[r2SCAN+rVV10] a-SiO₂ (4.1 OH/nm²), H2 adsorbed on a full inhibitor layer of 2,2,6,6-tetramethyl-3,5-heptanedione (enol) (bound by Hthd + OH* → C11H19O2* + H2O; 1.4 per nm²), lateral cell area: 1.45 nm² (remark: this method missed its lab check on layers' densities and losses; one patch of a glass that a learned potential made; the reference surface relaxed to a lower form; the slab has a lower form): molecular adsorption energy (negative if bound) = -0.07 eV